{"compound": "Zr3TiO8", "space_group": "Fmm2", "system": "Cl substituting for O (3-fold site), 1 in 16", "method": "SevenNet-0 (machine-learned potential)", "energy of substitution [eV]": 3.35}
{"compound": "kesterite Cu2ZnSnS4", "system": "Nb dopant on a Sn site, substitution level 1/4", "method": "PET-OMat-S+D3(BJ) (machine-learned potential)", "energy of substitution [eV]": -0.49}
{"compound": "MnSiN2", "space_group": "Pna21", "system": "Sb substituting for Si, 1 in 8", "method": "DFT-PBEsol", "energy of substitution [eV]": 5.70}
{"compound": "ordered BiOBr0.5Cl0.5", "space_group": "Imma, #74", "system": "Cd dopant on a Bi site (site 2 of 2), substitution level 1/8", "method": "PBE+D3(BJ)", "energy of substitution [eV]": 2.18}